Within PET-OMat-S (machine-learned potential), triclinic BiMg2AsP2 [#1] (remark: doubtful: the cell and its end members may not have kept one structure) is found to have a mixing energy relative to Mg2AsP3 and Mg2Bi3As in the C2 structure of 22.78 meV atom⁻¹.
monoclinic ordered MgBiAs0.5P0.5 [#5] was studied in TPSS (remark: doubtful: the cell and its end members may not have kept one structure), where its mixing energy relative to Mg2AsP3 and Mg2Bi3As in the C2 structure equals 16.05 meV atom⁻¹.